Simulation summary

ZnLa$_2$BaTe$_5$ (I4/mcm) by r2SCAN+rVV10 -> shear modulus G 21 GPa, tensile modulus 55 GPa
Ag$_3$Sr$_2$Se$_4$ (P$\bar{3}$m1) by r²SCAN -> shear modulus G 14 GPa, tensile modulus 38 GPa
MgPb$_2$CaTe$_2$O$_{12}$ (P$\bar{3}$) by r2SCAN+rVV10 -> shear modulus G 55 GPa, tensile modulus 141 GPa
Ca2Ge4O9 (P-1) by r²SCAN -> shear modulus G 31 GPa, tensile modulus 78 GPa
Mg$_3$SiTe (P6$_3$mc) by r2SCAN+rVV10 -> shear modulus G 19 GPa, tensile modulus 47 GPa
MoO$_2$ (molybdenum dioxide) (I4/m) by r2SCAN+U -> shear modulus G 32 GPa, tensile modulus 89 GPa
FeBi$_3$Sr$_2$O$_{12}$ (P$\bar{3}$1m) by r²SCAN -> shear modulus G 38 GPa, tensile modulus 99 GPa
Ti$_{17}$S$_{20}$ (R3m) by r²SCAN -> shear modulus G 72 GPa, tensile modulus 174 GPa
AcAsS (C2/m) by r²SCAN -> shear modulus G 39 GPa, tensile modulus 99 GPa
Al$_3$InN$_4$ (Pmn2$_1$) by r²SCAN -> shear modulus G 108 GPa, tensile modulus 274 GPa
TlBaBi2Nb3O12 (R32) by r²SCAN -> shear modulus G 18 GPa, tensile modulus 47 GPa
Ga$_7$Cs$_3$Si$_6$Sb$_4$ (F$\bar{4}$3m) by r2SCAN+rVV10 -> shear modulus G 46 GPa, tensile modulus 107 GPa
La8CoTe7 (Fm-3m) by r2SCAN+rVV10 -> shear modulus G 30 GPa, tensile modulus 76 GPa
RbGe4Nb16Te16 (C2/m) by r2SCAN+rVV10 -> shear modulus G 16 GPa, tensile modulus 40 GPa
TiIn$_2$ZnO$_6$ (Pmmn) by r²SCAN -> shear modulus G 69 GPa, tensile modulus 183 GPa
Mn4Ni5Al3 (P3m1) by r²SCAN -> shear modulus G 63 GPa, tensile modulus 164 GPa
Ni3Ir13 (Amm2) by r²SCAN -> shear modulus G 137 GPa, tensile modulus 361 GPa
Fe$_3$VB$_4$ (P2$_1$/m) by r²SCAN -> shear modulus G 189 GPa, tensile modulus 453 GPa
Ti$_9$Mg$_6$N$_{16}$ (P2/m) by r²SCAN -> shear modulus G 144 GPa, tensile modulus 349 GPa
BeSiN2 (Pmc21) by r²SCAN -> shear modulus G 189 GPa, tensile modulus 450 GPa
VNb$_{31}$Ge$_{15}$B (Cm) by r²SCAN -> shear modulus G 102 GPa, tensile modulus 259 GPa
L21 Co$_2$ScSi by r²SCAN -> shear modulus G 99 GPa, tensile modulus 248 GPa
Ni$_9$Ra$_2$B$_6$ (R$\bar{3}$c) by r²SCAN -> shear modulus G 59 GPa, tensile modulus 157 GPa
AlCoCaO$_4$ (Pnma) by r²SCAN -> shear modulus G 131 GPa, tensile modulus 324 GPa